First-principles data

parallel bilayer of MoSe2 on WSe2 midway between AbA BcB and AbA CaC stacking, stacking order: bottom → top, anions: uppercase, lattices: strained to match, doping: symmetric dual gate, carrier temperature: 300 K, geometry: fixed
functional: LDA
remark: not checked against measurements
electronic free-energy difference ΔF from the AbA BcB configuration at 3×10¹³ electrons/cm²: 19.74 meV per unit cell